Simulation summary

At the r²SCAN level, an O atom (bonded to 3 Ga; 2.80 Å from the defect) at an O vacancy (charge 0; the missing O was bonded to 2 Ga and 2 Zn; nearest metals Ga at 1.2 Å, Zn at 1.8 Å, Zn at 1.9 Å, Ga at 2.6 Å and Ga at 2.9 Å) in underdense amorphous InGaZnO4 of density 5.53 g/cm³ (remark: such values missed their lab check; a learned potential made the glass) shows a ¹⁷O C_Q of 6.31 MHz and a ηQ of 0.37.

According to HSE06 on r²SCAN geometries, an O atom (bonded to 3 In and 1 Ga at 1.82 to 2.41 Å) in amorphous In-Ga oxide (In:Ga = 1:1) (defect-free, quenched sample 3) (remark: such values missed their lab check; a learned potential made the glass; the sign means little, as η is near 1) has a ¹⁷O C_Q of -2.49 MHz.

At the r²SCAN level, an O atom (bonded to 4 In at 2.15 to 2.24 Å) (the higher in coupling of 2 such) in In2O3 (amorphous) (defect-free, quenched sample 3) (remark: such values missed their lab check; a learned potential made the glass) shows a ¹⁷O C_Q of -2.14 MHz and a ηQ of 0.55.

At the LAK on r²SCAN geometries level, an O atom (bonded to 2 In, 1 Ga and 1 Zn; 2.56 Å from the defect) at an O vacancy holding one H (charge +1; as H on metal; the missing O was bonded to 1 In, 1 Ga and 2 Zn; nearest metals Ga at 1.8 Å, Zn at 2.0 Å, In at 2.1 Å, Zn at 2.7 Å and Zn at 3.0 Å) in amorphous oxide with a metal composition of In:Ga:Zn = 5:1:6 (remark: such values missed their lab check; a learned potential made the glass) shows a ¹⁷O C_Q of -1.82 MHz.

According to LAK on r²SCAN geometries, an O atom (bonded to 2 In and 2 Ga; to 1 In and 2 Ga without the defect; 2.58 Å from the defect) at interstitial H (charge -1; as H on metal; nearest metals Ga at 1.8 Å, In at 2.1 Å, Zn at 2.6 Å, Zn at 2.7 Å and In at 3.0 Å) in amorphous In-Ga-Zn oxide (In:Ga:Zn = 2:1:1) (remark: such values missed their lab check; a learned potential made the glass; usually not the lowest form at this charge) has a ¹⁷O C_Q of 4.23 MHz.

According to r²SCAN, an O atom (bonded to 3 Ga; 3.73 Å from the defect) at interstitial H (charge -1; as a hydroxyl; nearest metals Ga at 2.3 Å, In at 2.4 Å, Ga at 2.6 Å, Zn at 2.6 Å and In at 2.6 Å) in amorphous In-Ga-Zn oxide (In:Ga:Zn = 1:2:1) (remark: such values missed their lab check; a learned potential made the glass; metals trap two of the electrons, and in HSE06 such forms are almost never as stable as charge +1; includes a lasting rearrangement of the glass) has a ¹⁷O C_Q of 5.29 MHz and a ηQ of 0.43.

According to HSE06 on r²SCAN geometries, an O atom (bonded to 4 Zn; 3.37 Å from the defect) at an O vacancy (charge +2; the missing O was bonded to 1 In and 3 Zn; nearest metals In at 2.1 Å, Zn at 2.3 Å, Zn at 2.7 Å, Zn at 3.1 Å and Zn at 3.2 Å) in amorphous indium zinc oxide with an atomic In:Zn ratio of 1:3 (remark: such values missed their lab check; a learned potential made the glass) has a ¹⁷O C_Q of 2.04 MHz.

According to LAK on r²SCAN geometries, an O atom (bonded to 3 Ga; 2.61 Å from the defect) at interstitial H (charge +1; as a hydroxyl; nearest metals Ga at 2.4 Å, Ga at 2.4 Å, Ga at 2.7 Å, Ga at 2.7 Å and Ga at 2.7 Å) in Ga2O3 (amorphous) (remark: such values missed their lab check; a learned potential made the glass) has a ¹⁷O C_Q of 5.20 MHz.

At the HSE06 on r²SCAN geometries level, an O atom (bonded to 3 In and 1 Ga; 3.18 Å from the defect) at an O vacancy (charge 0; the missing O was bonded to 3 In and 1 Ga; nearest metals Ga at 1.6 Å, In at 1.9 Å, In at 2.4 Å, In at 2.5 Å and In at 3.7 Å) in amorphous indium gallium oxide with an atomic In:Ga ratio of 3:1 (remark: such values missed their lab check; a learned potential made the glass; the sign means little, as η is near 1) shows a ¹⁷O C_Q of 2.86 MHz.

At the LAK on r²SCAN geometries level, an O atom (neighbours Zn at 1.89 Å (which has 4 O), Zn at 1.96 Å (4 O), In at 2.05 Å (4 O), In at 2.62 Å (6 O); 1.84 Å from the defect) at an O vacancy (charge +2; the missing O was bonded to 2 In, 1 Ga and 1 Zn; nearest metals Zn at 2.0 Å, In at 2.2 Å, Ga at 2.3 Å, In at 2.6 Å and Zn at 3.1 Å) in amorphous In-Ga-Zn oxide (In:Ga:Zn = 4:2:3) (remark: such values missed their lab check; a learned potential made the glass) shows a ¹⁷O C_Q of 2.91 MHz and a ηQ of 0.65.

At the r²SCAN level, an O atom (bonded to 2 Ga and 1 Zn at 1.87 to 1.90 Å) in amorphous gallium zinc oxide with an atomic Ga:Zn ratio of 2:1 (defect-free, quenched sample 2) (remark: such values missed their lab check; a learned potential made the glass) shows a ¹⁷O C_Q of 4.95 MHz and a ηQ of 0.48.

According to LAK on r²SCAN geometries, an O atom (bonded to 1 In and 3 Zn at 1.93 to 2.13 Å) in amorphous indium zinc oxide with an atomic In:Zn ratio of 1:1 (defect-free, quenched sample 2) (remark: such values missed their lab check; a learned potential made the glass) has a ¹⁷O C_Q of -1.01 MHz.